DFT results

fluorinated silicate glass (SiOF) containing 7 at.% F (Si36F8O68 cell), one NH3 molecule, guest at the saddle point, in the migration bottleneck of one glass model, centred 2.37 Å from the nearest atom before gas insertion, tightest contact H to F 1.89 Å | r²SCAN+rVV10 (remark: the glass is a bond-switching model) | harmonic wavenumber of the guest with the glass held still (7th highest mode): 460 cm-1 | harmonic wavenumber of the guest with the glass held still (8th highest mode): 380 cm-1 | harmonic wavenumber of the guest with the glass held still (9th highest mode): 260 cm-1 | harmonic wavenumber of the guest with the glass held still (10th highest mode): 210 cm-1 | harmonic wavenumber of the guest with the glass held still (11th highest mode): 170 cm-1
BPSG with an atomic ratio B:P:Si = 3:2:14 (modeled as Si28B6P4O75), one H2O molecule, transition state at the bottleneck of one simulation cell, in a ring of 6 Si, 3 B, 1 P and 10 O atoms, centered 1.98 Å from the nearest atom of the unperturbed glass, shortest contact H–O 1.77 Å | r²SCAN+rVV10 (remark: the glass is a bond-switching model) | harmonic wavenumber of the guest with the glass held still (7th highest mode): 300 cm-1 | harmonic wavenumber of the guest with the glass held still (8th highest mode): 150 cm-1
amorphous-phase SiO2, one HCl molecule, most stable site in a single supercell, center 3.11 Å from the nearest unperturbed host atom, shortest guest–host distance d(H–O) = 1.85 Å, static | r²SCAN+rVV10 (remark: a learned potential made the glass) | harmonic wavenumber of the guest with the glass held still (highest mode): 2720 cm-1 | harmonic wavenumber of the guest with the glass held still (2nd highest mode): 460 cm-1 | harmonic wavenumber of the guest with the glass held still (3rd highest mode): 350 cm-1 | harmonic wavenumber of the guest with the glass held still (4th highest mode): 130 cm-1 | harmonic wavenumber of the guest with the glass held still (5th highest mode): 70 cm-1 | harmonic wavenumber of the guest with the glass held still (6th highest mode): 40 cm-1
methyl-terminated OSG (SiCOH) with Me/Si ≈ 0.67 (Si27C18O45H54 cell), one CO2 molecule, most stable site in a single supercell, center 2.54 Å from the nearest unperturbed host atom, shortest guest–host distance d(O–H) = 2.63 Å, static | r²SCAN+rVV10 (remark: the glass is a bond-switching model) | harmonic wavenumber of the guest with the glass held still (highest mode): 2410 cm-1 | harmonic wavenumber of the guest with the glass held still (2nd highest mode): 1350 cm-1 | harmonic wavenumber of the guest with the glass held still (3rd highest mode): 640 cm-1 | harmonic wavenumber of the guest with the glass held still (4th highest mode): 630 cm-1 | harmonic wavenumber of the guest with the glass held still (5th highest mode): 100 cm-1 | harmonic wavenumber of the guest with the glass held still (6th highest mode): 90 cm-1
amorphous SiO2 with one OH group per six Si atoms (Si36O75H6 model), one Ne atom, most stable site in a single supercell, center 3.03 Å from the nearest unperturbed host atom, shortest guest–host distance d(Ne–O) = 3.04 Å, static | r²SCAN+rVV10 (remark: the glass is a bond-switching model) | harmonic wavenumber of the guest with the glass held still (highest mode): 70 cm-1 | harmonic wavenumber of the guest with the glass held still (2nd highest mode): 40 cm-1
glassy phosphosilicate network of composition Si32P4O74 with 0.125 P atoms per Si, one H2O molecule, bottleneck in one glass cell, saddle-point geometry, ring composition 8 Si + 1 P + 9 O, center-to-nearest-atom distance 2.15 Å in the unperturbed host, shortest contact r(H···O) = 1.78 Å | r²SCAN+rVV10 (remark: the glass is a bond-switching model) | harmonic wavenumber of the guest with the glass held still (highest mode): 3810 cm-1 | harmonic wavenumber of the guest with the glass held still (2nd highest mode): 3700 cm-1 | harmonic wavenumber of the guest with the glass held still (3rd highest mode): 1590 cm-1 | harmonic wavenumber of the guest with the glass held still (4th highest mode): 680 cm-1 | harmonic wavenumber of the guest with the glass held still (5th highest mode): 550 cm-1 | harmonic wavenumber of the guest with the glass held still (6th highest mode): 290 cm-1
hydrogen-free a-SiOC containing 9 at.% carbon (Si42C10O64 cell), one N2 molecule, most stable site in a single supercell, center 3.26 Å from the nearest unperturbed host atom, shortest guest–host distance d(N–O) = 3.16 Å, static | r²SCAN+rVV10 (remark: the glass is a bond-switching model; for the intact gas, which may also react with the glass) | harmonic wavenumber of the guest with the glass held still (highest mode): 2490 cm-1 | harmonic wavenumber of the guest with the glass held still (2nd highest mode): 80 cm-1 | harmonic wavenumber of the guest with the glass held still (3rd highest mode): 70 cm-1 | harmonic wavenumber of the guest with the glass held still (4th highest mode): 60 cm-1 | harmonic wavenumber of the guest with the glass held still (5th highest mode): 50 cm-1
low-k organosilicate glass (SiCOH) with a 1:3 CH3:Si ratio (Si30C10O55H30 supercell), one NH3 molecule, most stable site in a single supercell, center 2.28 Å from the nearest unperturbed host atom, shortest guest–host distance d(N–Si) = 2.06 Å, static | r²SCAN+rVV10 (remark: the glass is a bond-switching model) | harmonic wavenumber of the guest with the glass held still (7th highest mode): 730 cm-1 | harmonic wavenumber of the guest with the glass held still (8th highest mode): 700 cm-1 | harmonic wavenumber of the guest with the glass held still (9th highest mode): 340 cm-1 | harmonic wavenumber of the guest with the glass held still (10th highest mode): 240 cm-1 | harmonic wavenumber of the guest with the glass held still (11th highest mode): 210 cm-1 | harmonic wavenumber of the guest with the glass held still (12th highest mode): 180 cm-1